DFT results

DFT (LDA) predicts that the calcium mercury oxide Ca₂HgO₃ [Immm] has an electron effective mass of 0.31 electron masses.

GLLB-SC gives the hafnium tin sulfide HfSn₂S₆ [C2/m] an electron effective mass of 0.79 electron masses.

LAK gives Zn2Cd2S2SeTe [Ama2] an electron effective mass of 0.16 electron masses.

optB88-vdW gives C₃H₅AuClN [P2₁/m] an electron effective mass of 2.56 electron masses.

DFT-r2SCAN gives the sodium aluminum selenide NaAlSe₂ [I4̄2d] an electron effective mass of 0.24 electron masses.

rVV10 gives C5H12Te4 [I-4] an electron effective mass of 0.77 electron masses.

DFT (LDA) gives C₁₂H₂₈NiP₂Se₄ [P2₁/c] (P = 3 GPa) an electron effective mass of 2.01 electron masses.

r2SCAN+D3(BJ) gives C4H8Cl2N8Zn [P21/c] (at 3 GPa) an electron effective mass of 2.20 electron masses.

HSE06+D3(BJ) predicts that SbCl5 [P21/c] (at 4 GPa) has an electron effective mass of 2.04 electron masses.

GLLB-SC gives BaSrZrTiO₆ [F4̄3m] (uniaxially strained by +1.5% along [001]) an electron effective mass of 0.81 electron masses.

DFT-HSE06 gives Zr4Rh4SbAs3 [P-43m] (-2.25% uniaxial strain along [001]) (remark: doubtful) an electron effective mass of 0.32 electron masses.

DFT-HSE06 predicts that GaSbSe [Cm] (P = 4 GPa) has an electron effective mass of 0.48 electron masses.

DFT-r2SCAN gives copper(I) cyanide (CuCN) [P6mm] (+2.4% (112̄0) biaxial strain) an electron effective mass of 0.38 electron masses.

LMBJ gives Mg₂Cd₂S₃Te [R3m] an electron effective mass of 0.29 electron masses.

DFT-r2SCAN predicts that HgZn₃Se₃Te [Imm2] has an electron effective mass of 0.08 electron masses.

TPSS gives K₂HgSiSe₄ [I4̄2m] an electron effective mass of 0.32 electron masses.